We ran r2SCAN on monoclinic AlLaSeS (Pm, monoclinic) and found that its electron effective mass is 0.44 m0. When rhombohedral HgCd4Se5 (R3m, rhombohedral) (at a pressure of 8 GPa) is calculated with HSE06, the lattice constant a is 4.181 Å, the c is 51.10 Å, the ρ is 6.729 g/cm^3 and the avg. NN distance rNN is 2.557 Å. Measurements on MgSiO3 (enstatite, Pbca) at ambient pressure find a thermal conductivity of 4.34 W/(m K) (293 K) and a thermal conductivity of 4.47 W/(m K) (293 K). We ran PET-OMat-S (machine-learned potential) on MgSiO3 (R3c) (at 4.5 GPa) and found that its mean κ_lat (T = 300 K) is 17.97 W/m·K, its κL perpendicular to c at 300 K is 18.40 W/m·K, its phonon thermal conductivity along the c-axis at 300 K is 17.10 W/m·K and its isotropic average of the lattice thermal conductivity tensor at 300 K in the absence of isotopic disorder is 18.25 W/m·K. We ran r2SCAN+D3(BJ)-ATM on orthorhombic GaAsO4 (C222_1, orthorhombic) and found that its calculated Eg is 4.16 eV.